DFT results

1. amorphous In-Ga-Zn-O (In:Ga:Zn = 10:1:1), O atom (bonded to 4 In; 3.84 Å from the defect) at an O vacancy holding one H (charge -1; as H on metal; the missing O was bonded to 2 In and 1 Ga; nearest metals In at 1.6 Å, In at 2.1 Å, Ga at 2.4 Å, Zn at 3.6 Å and In at 3.9 Å): HSE06 on r2SCAN geometries (remark: such values missed their lab check; a learned potential made the glass; it may ionize in a larger cell; metals trap two of the electrons, and in HSE06 such forms are almost never as stable as charge +1) quadrupole coupling C_Q of ¹⁷O 2.03 MHz
2. amorphous InGaZnO4, O atom (bonded to 3 In; 3.11 Å from the defect) (the higher in coupling of 2 such) at an O vacancy with one H 2.6 Å away (charge -1; as H on metal; the missing O was bonded to 1 In, 1 Ga and 1 Zn; the metals nearest to the vacant site are In at 1.5 Å, Ga at 1.6 Å, Ga at 2.6 Å, Ga at 3.5 Å and Ga at 3.6 Å): HSE06 on r2SCAN geometries (remark: such values missed their lab check; a learned potential made the glass; the structure isn't a minimum in HSE06; metals trap two of the electrons, and in HSE06 such forms are almost never as stable as charge +1) quadrupole coupling C_Q of ¹⁷O 5.36 MHz
3. amorphous In-Ga-Zn oxide (In:Ga:Zn = 1:3:6), O atom (neighbours Ga at 1.87 Å (which has 4 O), Ga at 1.88 Å (4 O), Zn at 2.00 Å (4 O); 3.69 Å from the defect) at interstitial H (charge -1; as H on metal; nearest metals Zn at 1.7 Å, Ga at 1.9 Å, Ga at 2.8 Å, In at 2.8 Å and Zn at 2.9 Å): DFT (r2SCAN) (remark: such values missed their lab check; a learned potential made the glass; usually not the lowest form at this charge) quadrupole coupling C_Q of ¹⁷O 5.01 MHz, field-gradient asymmetry η 0.50
4. amorphous In-Ga-Zn-O (In:Ga:Zn = 4:1:1), O atom (bonded to 3 In and 1 Zn; 3.12 Å from the defect) at an O vacancy (charge +2; the missing O was bonded to 3 In and 2 Zn; nearest metals In at 2.3 Å, Zn at 2.5 Å, In at 2.5 Å, Zn at 2.5 Å and In at 2.6 Å): HSE06 on r2SCAN geometries (remark: such values missed their lab check; a learned potential made the glass; includes a lasting rearrangement of the glass) quadrupole coupling C_Q of ¹⁷O 2.07 MHz
5. amorphous ternary oxide containing indium and gallium in a mole ratio of 2 to 1, O atom (bonded to 3 In and 1 Ga; to 2 In and 1 Ga without the defect; 2.89 Å from the defect) at an O vacancy (charge 0; the missing O was bonded to 4 In; nearest metals In at 1.7 Å, In at 1.9 Å, In at 2.3 Å, In at 2.4 Å and Ga at 3.5 Å): DFT (r2SCAN) (remark: such values missed their lab check; a learned potential made the glass; it may ionize in a larger cell) quadrupole coupling C_Q of ¹⁷O 2.57 MHz, field-gradient asymmetry η 0.17
6. amorphous In-Ga-Zn-O (In:Ga:Zn = 3:1:1), O atom (bonded to 3 In; 3.71 Å from the defect) at an O vacancy with one H 2.2 Å away (charge -1; as H on metal; the missing O was bonded to 4 In; the metals nearest to the vacant site are In at 1.8 Å, In at 2.0 Å, In at 2.4 Å, In at 2.6 Å and In at 3.7 Å): DFT (r2SCAN) (remark: such values missed their lab check; a learned potential made the glass; it may ionize in a larger cell; metals trap two of the electrons, and in HSE06 such forms are almost never as stable as charge +1) quadrupole coupling C_Q of ¹⁷O 5.23 MHz, field-gradient asymmetry η 0.60
7. amorphous In-Ga-Zn oxide (In:Ga:Zn = 1:4:1), O atom (bonded to 2 Ga and 1 Zn at 1.85 to 1.99 Å), defect-free, quenched sample 8: LAK on r2SCAN geometries (remark: such values missed their lab check; a learned potential made the glass) quadrupole coupling C_Q of ¹⁷O 5.33 MHz
8. amorphous In-Ga-Zn-O (In:Ga:Zn = 3:2:1), O atom (bonded to 4 In; 3.01 Å from the defect) at interstitial H (charge +1; as a hydroxyl; nearest metals In at 2.3 Å, In at 2.5 Å, In at 2.6 Å, Zn at 2.7 Å and In at 2.8 Å): HSE06 on r2SCAN geometries (remark: such values missed their lab check; a learned potential made the glass) quadrupole coupling C_Q of ¹⁷O -1.59 MHz
9. amorphous ternary oxide containing indium and gallium in a mole ratio of 1 to 5, O atom (bonded to 2 In and 1 Ga; 3.97 Å from the defect) at an O vacancy holding two H (charge 0; as two H on metals; the missing O was bonded to 3 Ga; nearest metals Ga at 2.0 Å, Ga at 2.1 Å, Ga at 2.5 Å, Ga at 3.4 Å and In at 3.5 Å): DFT (r2SCAN) (remark: such values missed their lab check; a learned potential made the glass) quadrupole coupling C_Q of ¹⁷O 4.37 MHz, field-gradient asymmetry η 0.47
10. amorphous In-Ga-Zn-O (In:Ga:Zn = 2:1:3), O atom (bonded to 1 In and 3 Zn; 2.63 Å from the defect) at an O vacancy holding one H (charge +1; as H on metal; the missing O was bonded to 3 In and 1 Zn; nearest metals In at 2.0 Å, In at 2.1 Å, Zn at 2.5 Å, In at 2.6 Å and Zn at 3.2 Å): DFT (r2SCAN) (remark: such values missed their lab check; a learned potential made the glass) quadrupole coupling C_Q of ¹⁷O 2.89 MHz, field-gradient asymmetry η 0.50
11. amorphous In-Ga-Zn oxide (In:Ga:Zn = 1:1:2), O atom (bonded to 2 In and 2 Zn at 2.06 to 2.33 Å), defect-free, quenched sample 7: r2SCAN with semicore states (remark: such values missed their lab check; a learned potential made the glass) quadrupole coupling C_Q of ¹⁷O -2.21 MHz
12. amorphous In-Ga-Zn-O (In:Ga:Zn = 4:2:3), O atom (bonded to 1 In, 1 Ga and 1 Zn; to 2 In, 1 Ga and 1 Zn without the defect; 3.54 Å from the defect) at an O vacancy with one H 2.8 Å away (charge -1; as H on metal; the missing O was bonded to 3 In; the metals nearest to the vacant site are In at 1.9 Å, In at 2.0 Å, In at 2.5 Å, In at 3.1 Å and In at 3.2 Å): HSE06 on r2SCAN geometries (remark: such values missed their lab check; a learned potential made the glass; metals trap two of the electrons, and in HSE06 such forms are almost never as stable as charge +1) quadrupole coupling C_Q of ¹⁷O 3.04 MHz
13. amorphous In-Ga-Zn-O (In:Ga:Zn = 1:2:1), O atom (bonded to 1 In, 1 Ga and 1 Zn; 2.47 Å from the defect) at an O vacancy holding two H (charge 0; as two H on metals; the missing O was bonded to 2 Ga and 1 Zn; nearest metals Zn at 1.7 Å, Ga at 1.9 Å, Ga at 2.1 Å, Ga at 3.1 Å and Zn at 3.3 Å): DFT (r2SCAN) (remark: such values missed their lab check; a learned potential made the glass) quadrupole coupling C_Q of ¹⁷O 5.49 MHz, field-gradient asymmetry η 0.10
14. amorphous ternary oxide containing indium and zinc in a mole ratio of 1 to 2, O atom (bonded to 3 In and 1 Zn; 3.93 Å from the defect) at an O vacancy holding two H (charge +2; as one H on metal and a hydroxyl; the missing O was bonded to 1 In and 3 Zn; nearest metals Zn at 1.9 Å, Zn at 2.0 Å, In at 2.2 Å, Zn at 2.2 Å and Zn at 2.8 Å): DFT (r2SCAN) (remark: such values missed their lab check; a learned potential made the glass; the sign means little, as η is near 1) quadrupole coupling C_Q of ¹⁷O 2.65 MHz, field-gradient asymmetry η 0.92
15. amorphous ternary oxide containing gallium and zinc in a mole ratio of 1 to 5, O atom (neighbours Zn at 1.84 Å (which has 4 O), Zn at 1.88 Å (4 O), Zn at 1.89 Å (4 O); 3.08 Å from the defect) at an O vacancy holding two H (charge 0; as two H on metals; the missing O was bonded to 4 Zn; nearest metals Zn at 2.0 Å, Zn at 2.1 Å, Zn at 2.4 Å, Zn at 2.8 Å and Zn at 2.9 Å): DFT (r2SCAN) (remark: such values missed their lab check; a learned potential made the glass; includes a lasting rearrangement of the glass) quadrupole coupling C_Q of ¹⁷O 4.97 MHz, field-gradient asymmetry η 0.34
16. amorphous In-Ga-Zn oxide (In:Ga:Zn = 2:3:1), O atom (bonded to 3 In and 1 Ga at 1.90 to 2.41 Å), defect-free, quenched sample 5: LAK on r2SCAN geometries (remark: such values missed their lab check; a learned potential made the glass) quadrupole coupling C_Q of ¹⁷O -2.76 MHz